DFT results

When a neutral missing Pt atom (Va(Pt)) (site 3 of 4) in VPt4SSe9 [P3m1, #156] (45-atom cell) is calculated with r2SCAN+D3(BJ)-ATM, the N(E) within ~0.4 eV of EF is 0.427 states/eV per atom, the spin polarization around the Fermi energy is 32.65 %, the total spin moment per cell is 3.914 μ_B and the maximum atom-resolved spin moment is 1.679 μ_B.
When a neutral missing Sc atom (v(Sc)) (next to 2 As, 1 Ge and 3 Te) in Sc4GeAsTe2 [P2/m, #10] (32-atom cell) is calculated with SOGGA11, the N(E) within ~0.4 eV of EF is 0.227 states/eV per atom.
We ran r²SCAN on a Li dopant on a Fe site (Li(Fe)) (next to 8 Fe) in Fe11Si5 [Pm-3m, #221] (1 in 22) and found that its N(E) within ~0.4 eV of EF is 0.686 states/eV per atom, its spin polarization around the Fermi energy is 15.92 %, its total spin moment per cell is 19.98 μ_B and its maximum atom-resolved spin moment is 2.809 μ_B.
We ran r2SCAN+SOC on an As dopant on a Sn site (As(Sn)) (8-fold site) in La2Rh4AgSn3 [C222, #21] (1 in 9) and found that its N(E) within ~0.4 eV of EF is 0.583 states/eV per atom.
We ran r²SCAN on neutral antisite Mg on the Ag sublattice (Mg(Ag)) in MgY2Ag [Fm-3m, #225] (32-atom cell) and found that its N(E) within ~0.4 eV of EF is 0.894 states/eV per atom.
When a Co dopant on a Cu site (Co(Cu)) in La2AuCu2 [P4/mbm, #127] (1 in 12) is calculated with GGA-PBEsol, the N(E) within ~0.4 eV of EF is 0.755 states/eV per atom.
When Hf substituting for Zr (next to 12 Co and 4 Zr) in Zr3Co8In [P3m1] (11.1% Hf) is calculated with SOGGA11, the N(E) within ~0.4 eV of EF is 1.327 states/eV per atom, the spin polarization around the Fermi energy is -16.18 %, the total spin moment per cell is 10.29 μ_B and the maximum atom-resolved spin moment is 0.550 μ_B.
When a neutral missing S atom (v(S)) (next to 1 Ta and 2 Zr) in Zr3TaS8 [R-3m, #166] (24-atom cell) is calculated with r2SCAN+SOC, the N(E) within ~0.4 eV of EF is 0.370 states/eV per atom.